the product complex of the gas-phase ligand exchange Ni(acac)2 + AlH3 → NiH(acac) + AlH2(acac), triplet; acac: acetylacetonate by ωB97X-D3(BJ) (remark: a ground state's spin is unsure) -> entropy at 298 K and 1 bar relative to the separated reactants -153.8 J/(mol K)
reactant complex of the gas-phase ligand exchange Si(CH3)3(N(CH3)2) + AlCl3 → SiCl(CH3)3 + Al(N(CH3)2)Cl2, singlet by ωB97X-D3(BJ) -> entropy at 298 K and 1 bar relative to the separated reactants -201.2 J/(mol K), total Hirshfeld charge on the first reactant's atoms 0.33 e
intermediate in the gas-phase exchange of ligands between AlF₃ and Al(CH₃)₃ to give Al(CH₃)F₂ and Al(CH₃)₂F, singlet, with both the old and the new bonds by ωB97X-D3(BJ) -> entropy at 298 K and 1 bar relative to the separated reactants -166.3 J/(mol K), Al-Al distance (additional bond between the two reactants) 2.67 Å, Al-Al Mayer bond order (additional bond between the two reactants) 0.12, total Hirshfeld charge on the first reactant's atoms -0.18 e
the reactant complex of the gas-phase reaction NH3 + Si(O)(OSiH3)2 → Si(OH)(NH2)(OSiH3)2, singlet; second reactant: a molecular model of a silanone, which is an Si=O; surface modeled: silica by ωB97X-D3(BJ) -> entropy at 298 K and 1 bar relative to the separated reactants -146.1 J/(mol K), total Hirshfeld charge on the first reactant's atoms 0.43 e